formula & symmetry & theory & average Ag-site bond length (10 nearest neighbors) [Å] \\
\hline
Au$_6$In$_2$Ag & C2/m, #12 & r²SCAN & 2.925 \\
Ag2PdHg2Cl8 & C2/m & r2SCAN+rVV10 & 3.011 \\